Calculated properties

## RhZn7 intermetallic (space group Fm-3m), neutral vacancy on the Zn sublattice (V(Zn)) (next to 12 Zn), 32-atom simulation cell, Rh-rich chemical potentials
DFT (LDA) results
remark: doubtful: it includes the strain energy of another functional's geometry
formation energy: 0.09 eV

## FeIr5 intermetallic (space group Cmmm), neutral vacancy on the Ir sublattice (V(Ir)) (site 2 of 3), 48-atom simulation cell, Ir-rich chemical potentials
DFT (PBEsol) results
formation energy: 2.09 eV